DFT results

rev-vdW-DF2 run on Ge3Bi2Te6 (R3m) finished: near-Fermi-level density of states (DOS, window half-width ≈ 0.4 eV) = 0.193 states/eV per atom
TPSS run on CoPtSi4 (I4_1/amd) finished: near-Fermi-level density of states (DOS, window half-width ≈ 0.4 eV) = 0.206 states/eV per atom
r2SCAN run on W3Mo2Si10 (Fmmm), [100] axis strained uniaxially by +1.5% finished: near-Fermi-level density of states (DOS, window half-width ≈ 0.4 eV) = 0.094 states/eV per atom
LDA run on Ti3Cu2Al (Pmmn), [010] axis strained uniaxially by +1.6% finished: near-Fermi-level density of states (DOS, window half-width ≈ 0.4 eV) = 0.629 states/eV per atom, energy relative to the unstrained structure = 0.795 meV atom⁻¹, uniaxial tensile stress (negative in compression) = 1.340 GPa
rev-vdW-DF2 run on MoVTi2Se8 (P2/m) finished: near-Fermi-level density of states (DOS, window half-width ≈ 0.4 eV) = 0.594 states/eV per atom, spin polarization ratio near the Fermi energy = 10.62 %, largest single-site spin moment (m_max) = 0.601 Bohr magnetons
PBE run on GeBiSbTe4 (C2/m), -2% (001) biaxial strain (remark: doubtful: the average over energy may be far from the value at the Fermi level itself, and can even change the other way) finished: near-Fermi-level density of states (DOS, window half-width ≈ 0.4 eV) = 0.448 states/eV per atom
PBEsol run on Pt3Pd5Ge8 (Pm) finished: near-Fermi-level density of states (DOS, window half-width ≈ 0.4 eV) = 0.308 states/eV per atom
PBEsol run on ZrTaWC3 (P-3m1) finished: near-Fermi-level density of states (DOS, window half-width ≈ 0.4 eV) = 0.326 states/eV per atom
rev-vdW-DF2 run on NbMo2ReS8 (P3m1), -3% biaxial strain in the (0001) plane finished: near-Fermi-level density of states (DOS, window half-width ≈ 0.4 eV) = 0.397 states/eV per atom, energy relative to the unstrained structure = 23.54 meV atom⁻¹, average of the two in-plane principal stresses (tension taken as positive) = -6.622 GPa
LDA run on SnSe (Pnma), on the lattice of GeSe finished: near-Fermi-level density of states (DOS, window half-width ≈ 0.4 eV) = 0.095 states/eV per atom
PBE run on AgIn (C2/m) finished: near-Fermi-level density of states (DOS, window half-width ≈ 0.4 eV) = 0.336 states/eV per atom
PBE run on Fe2CoPt (P4mm) finished: near-Fermi-level density of states (DOS, window half-width ≈ 0.4 eV) = 0.770 states/eV per atom, spin polarization ratio near the Fermi energy = -49.55 %, largest single-site spin moment (m_max) = 2.942 Bohr magnetons
PBEsol run on Si3C2Ge (Cm) finished: near-Fermi-level density of states (DOS, window half-width ≈ 0.4 eV) = 0.149 states/eV per atom
r2SCAN run on K3TaBi2O9 (P4/mmm) (remark: doubtful) finished: near-Fermi-level density of states (DOS, window half-width ≈ 0.4 eV) = 0.141 states/eV per atom
revPBE run on CrTiCN (Cm), at 4.5 GPa finished: near-Fermi-level density of states (DOS, window half-width ≈ 0.4 eV) = 0.339 states/eV per atom, largest single-site spin moment (m_max) = 1.685 Bohr magnetons
WC+SOC run on MoReS2Se2 (Pm) finished: near-Fermi-level density of states (DOS, window half-width ≈ 0.4 eV) = 0.191 states/eV per atom